1. SiO2 α-quartz (0001) with 9.7 geminal Si–OH per nm², following replacement of 9.7 OH per nm² with Cl, one impact of a neutral 50 eV Ar atom, impinging along the normal, aimed 0.1 Å from the highest Si, with the line 1.31 Å from an Cl atom 1.5 Å over the top and 0.10 Å from an Si atom in the top level, surface at 0 K: r2SCAN molecular dynamics (remark: one trajectory, not a mean) maximum recoil energy of any Cl target atom 12.00 eV